Q: What does transition-state theory on optB88-vdW//r2SCAN+rVV10 give for the reaction Si(NCO)4 → Si(NCO)3* + NCO* at a full inhibitor layer of aniline (bound by aniline → C6H6N* + ½ H2; 5.4 per nm²) on bare Cu(111) (1.48 nm² cell, gas at 10 Pa) (remark: not checked against measurements; a surface atom is drawn up, over an unknown barrier; from a constrained structure, not a true saddle; its electronic state is in doubt; with estimated vibrations)?
A: The log10 of the rate constant from the adsorbed state in s⁻¹ at 250 °C is -18.2.

Q: What does transition-state theory on optB88-vdW//r2SCAN+rVV10 give for the reaction [C4H9S]* + Y(MeCp)3 → MeCp* + [C4H9S]Y(MeCp)2 (Y(MeCp)3 = tris(methylcyclopentadienyl)yttrium) at a full inhibitor layer of butanethiol (bound by BuSH + OH* → C4H9S* + H2O; 3.3 per nm²), less one molecule per cell, on amorphous HfO2 surface bearing 6.7 OH groups per nm² (1.19 nm² surface unit cell, gas-phase pressure of 10 Pa) (remark: not checked against measurements; from a constrained structure, not a true saddle; one patch of a glass that a learned potential made; the constraint may raise the top; the products lie above the transition state; with estimated vibrations)?
A: The log10 of the rate constant from the adsorbed state in s⁻¹ at 250 °C is -9.3.

Q: What does transition-state theory on optB88-vdW//r2SCAN+rVV10 give for the reaction O-[C3H9Si]* + Co(iPr-amd)2 → O-Co(iPr-amd)* + [C3H9Si]iPr-amd (Co(iPr-amd)2 = bis(N,N'-diisopropylacetamidinato)cobalt) at a full inhibitor layer of (dimethylamino)trimethylsilane (bound by SiMe3(NMe2) + H* → SiC3H9* + C2H7N; 0.7 per nm²) on methyl-terminated amorphous SiO2 with residual OH (2.8 Si-CH3 and 1.4 OH per nm²), a model of SiOCH (1.45 nm² surface unit cell, gas-phase pressure of 10 Pa) (remark: not checked against measurements; one patch of a glass that a learned potential made; the slab may have a lower form; with estimated vibrations)?
A: The log10 of the rate constant from the adsorbed state in s⁻¹ at 250 °C is -11.3.

Task: estimate the transition-state theory on rev-vdW-DF2//r2SCAN+rVV10 result for the reaction LaCp3 → La(C5H5)2* + C5H5* (LaCp3 = tris(cyclopentadienyl)lanthanum) on bare TiN(100) (1.16 nm² cell, gas at 10 Pa) (remark: this method missed its lab check on sticking probabilities; crowded by its periodic images; the path was followed in a higher electronic state; with estimated vibrations).
Answer: log10 of the rate constant from the adsorbed state in s⁻¹ at 250 °C 10.2